Formula	Method	Result
CCHCHCHC(ads) → CCHCCHC(ads) + H(ads) on the Ru(0001) surface	rev-vdW-DF2	breaking C-H bond distance at the TS 1.55 Å; ν_imag of the transition state (magnitude, slab frozen) 805 cm⁻¹; net QTAIM charge on the adsorbate in the transition state -1.29 e; ΔE_ZPE‡ for the forward reaction -0.21 eV
elementary step CH3* + O* → CH2* + OH* on Mo(110)	rev-vdW-DF2	breaking C-H bond distance at the TS 1.57 Å; transition-state H–O distance for the bond being formed 1.21 Å; ν_imag of the transition state (magnitude, slab frozen) 1384 cm⁻¹; net QTAIM charge on the adsorbate in the transition state -1.48 e; ΔE_ZPE‡ for the forward reaction -0.13 eV
C6H6* → cyclo[CCHCHCHCHCH]* + H* on the Ir(111) surface	rev-vdW-DF2	breaking C-H bond distance at the TS 1.58 Å; ν_imag of the transition state (magnitude, slab frozen) 874 cm⁻¹; net QTAIM charge on the adsorbate in the transition state -0.13 e; ΔE_ZPE‡ for the forward reaction -0.17 eV
elementary step CH2C(O)CHC(CH)O* + O* → CH2C(O)CHC(C)O* + OH* on Rh(211)	rev-vdW-DF2	breaking C-H bond distance at the TS 1.35 Å; transition-state H–O distance for the bond being formed 1.27 Å; ν_imag of the transition state (magnitude, slab frozen) 1482 cm⁻¹; net QTAIM charge on the adsorbate in the transition state -1.57 e; ΔE_ZPE‡ for the forward reaction -0.15 eV